{"compound": "trigonal WVS₂Se₂", "space_group": "P3m1, No. 156", "system": "point defect P_S (next to 3 V), doped with 12.5% phosphorus", "method": "rev-vdW-DF2", "density of states within about 0.4 eV of the Fermi level [states/eV per atom]": 0.350, "spin polarisation near the Fermi level [%]": -2.25, "net spin moment of the cell [μB]": 2.463, "largest spin moment on one atom [μB]": 0.697}
{"compound": "rhombohedral Mg₄AlSb", "space_group": "R-3m, No. 166", "system": "neutral point defect Mgᵢ, 24 atoms per supercell", "method": "DFT (PBEsol)", "remark": "doubtful", "density of states within about 0.4 eV of the Fermi level [states/eV per atom]": 0.273}
{"compound": "hexagonal Nb₄VC₂N₃", "space_group": "P-6m2, No. 187", "system": "point defect Mn_V, 1 in every 4 substituted", "method": "TPSS", "density of states within about 0.4 eV of the Fermi level [states/eV per atom]": 0.422, "spin polarisation near the Fermi level [%]": -7.57, "net spin moment of the cell [μB]": 1.446, "largest spin moment on one atom [μB]": 0.926}
{"compound": "Ti2CoNiSi8", "space_group": "Cmmm", "system": "neutral Ti vacancy, 24-atom cell", "method": "DFT (PBE)", "density of states within about 0.4 eV of the Fermi level [states/eV per atom]": 0.417}
{"compound": "tetragonal LaIrSi₃", "space_group": "I4mm, No. 107", "system": "point defect Pd_Ir, 1 in every 5 substituted", "method": "r2SCAN meta-GGA", "density of states within about 0.4 eV of the Fermi level [states/eV per atom]": 0.305}
{"compound": "SnSiGe2", "space_group": "P-4m2", "method": "revPBE", "density of states within about 0.4 eV of the Fermi level [states/eV per atom]": 0.053, "energy of mixing from SiGe and SnGe in the F-43m structure [meV/atom]": 48.48}
{"compound": "rhombohedral HfTaV₄", "space_group": "R-3m, No. 166", "method": "PW91", "remark": "doubtful", "density of states within about 0.4 eV of the Fermi level [states/eV per atom]": 1.457}
{"compound": "hexagonal LaHg₂", "space_group": "P6/mmm, No. 191", "system": "neutral point defect Oᵢ, -1% biaxial strain in the (0001) plane, 36-atom supercell", "method": "r2SCAN+D4", "density of states within about 0.4 eV of the Fermi level [states/eV per atom]": 0.620}
{"compound": "orthorhombic Hf₅Zr₂N₇", "space_group": "Immm, No. 71", "method": "DFT-LDA", "density of states within about 0.4 eV of the Fermi level [states/eV per atom]": 0.284}
{"compound": "Ta2N", "space_group": "P-31m", "system": "neutral Ta vacancy, 27-atom cell", "method": "rSCAN", "density of states within about 0.4 eV of the Fermi level [states/eV per atom]": 0.334}
{"compound": "NbRuAl2", "space_group": "I-4m2", "system": "Pt substituting for Ru, 1 in 8", "method": "DFT (PBEsol)", "density of states within about 0.4 eV of the Fermi level [states/eV per atom]": 0.539}
{"compound": "trigonal Hf₂TiCN₂", "space_group": "P3m1, No. 156", "system": "point defect S_C, 1 in every 4 substituted", "method": "optB88-vdW", "density of states within about 0.4 eV of the Fermi level [states/eV per atom]": 0.313}
{"compound": "WMo2VS8", "space_group": "Cm", "method": "rVV10", "remark": "doubtful", "density of states within about 0.4 eV of the Fermi level [states/eV per atom]": 0.246}
{"compound": "cubic TiTaNi₄", "space_group": "F-43m, No. 216", "method": "DFT (PBE)", "density of states within about 0.4 eV of the Fermi level [states/eV per atom]": 1.299, "largest spin moment on one atom [μB]": 0.002}
{"compound": "trigonal C₂As₂Te", "space_group": "P-3m1, No. 164", "system": "neutral point defect V_As, 35 atoms per supercell", "method": "rSCAN", "density of states within about 0.4 eV of the Fermi level [states/eV per atom]": 0.253}
{"compound": "rhombohedral Y₃Pd₄", "space_group": "R-3, No. 148", "system": "neutral point defect Nᵢ, 28 atoms per supercell", "method": "DFT-LDA", "density of states within about 0.4 eV of the Fermi level [states/eV per atom]": 0.477}
{"compound": "cubic VC", "system": "point defect Sc_V, 1 in every 16 substituted", "method": "DFT-LDA", "density of states within about 0.4 eV of the Fermi level [states/eV per atom]": 0.556}
{"compound": "orthorhombic HfSnTe₄", "space_group": "Imma, No. 74", "system": "point defect Cl_Te (next to 2 Hf and 1 Sn), doped with 12.5% chlorine", "method": "r2SCAN meta-GGA", "density of states within about 0.4 eV of the Fermi level [states/eV per atom]": 0.308}
{"compound": "Si2CGe", "space_group": "P3m1", "system": "N substituting for C (site 3 of 4), 1 in 12", "method": "r2SCAN meta-GGA", "density of states within about 0.4 eV of the Fermi level [states/eV per atom]": 0.138}
{"compound": "tetragonal ordered CdS₀.₅Se₀.₅", "space_group": "P4/nmm, No. 129", "method": "r2SCAN meta-GGA", "density of states within about 0.4 eV of the Fermi level [states/eV per atom]": 0.111}
{"compound": "orthorhombic NbWMo₂S₈", "space_group": "Pmm2, No. 25", "method": "GFN1-xTB (tight binding)", "density of states within about 0.4 eV of the Fermi level [states/eV per atom]": 0.367}
{"compound": "tetragonal LiTi₂O₄", "space_group": "I4₁/amd, No. 141", "system": "point defect Na_Li, 1 in every 4 substituted", "method": "DFT-LDA", "density of states within about 0.4 eV of the Fermi level [states/eV per atom]": 0.355}
{"compound": "SrCuOS", "space_group": "Pm", "system": "As substituting for S (next to 1 Cu), 1 in 8", "method": "AM05", "density of states within about 0.4 eV of the Fermi level [states/eV per atom]": 0.252}
{"compound": "orthorhombic WVC₂", "space_group": "Pmm2, No. 25", "method": "DFT (PBE)", "density of states within about 0.4 eV of the Fermi level [states/eV per atom]": 0.642, "shear modulus (Hill average) [GPa]": 190.4, "Young's modulus (Hill average) [GPa]": 477.4, "Poisson's ratio (Hill average)": 0.254}
{"compound": "monoclinic Ge₆SnC", "space_group": "Cm, No. 8", "method": "DFT (PBEsol)", "density of states within about 0.4 eV of the Fermi level [states/eV per atom]": 0.109}
{"compound": "hexagonal WN", "space_group": "P6₃mc, No. 186", "system": "point defect Ti_W, doped with 12.5% titanium", "method": "DFT (PBEsol)", "density of states within about 0.4 eV of the Fermi level [states/eV per atom]": 0.643}
{"compound": "filled skutterudite LaFe₄Sb₁₂", "system": "point defect Co_Fe, doped with 12.5% cobalt", "method": "DFT (PBEsol)", "remark": "doubtful", "density of states within about 0.4 eV of the Fermi level [states/eV per atom]": 0.242, "spin polarisation near the Fermi level [%]": -7.54}
{"compound": "tetragonal ZrNi₄As₂", "space_group": "P4₂/mnm, No. 136", "method": "DFT-LDA", "density of states within about 0.4 eV of the Fermi level [states/eV per atom]": 0.718}
{"compound": "cubic Co₃NiSi₈", "space_group": "Pm-3m, No. 221", "system": "neutral point defect V_Si, 24 atoms per supercell", "method": "WC", "density of states within about 0.4 eV of the Fermi level [states/eV per atom]": 0.380}
{"compound": "Pd2Si", "space_group": "Pnma", "method": "r2SCAN meta-GGA", "density of states within about 0.4 eV of the Fermi level [states/eV per atom]": 0.186}
{"compound": "monoclinic WCoMo₂", "space_group": "C2/m, No. 12", "method": "DFT (PBE)", "density of states within about 0.4 eV of the Fermi level [states/eV per atom]": 0.988}
{"compound": "Na5Cd2As3", "space_group": "I4/mmm", "system": "neutral Na interstitial, 30-atom cell", "method": "LAK", "density of states within about 0.4 eV of the Fermi level [states/eV per atom]": 0.135}